{"formula": "AgBiS", "sg": "Pnma", "case": "(201)-oriented surface", "xc": "r2SCAN+rVV10", "remark": "perhaps lowered by a distortion", "γ_surf [J/m^2]": 0.44}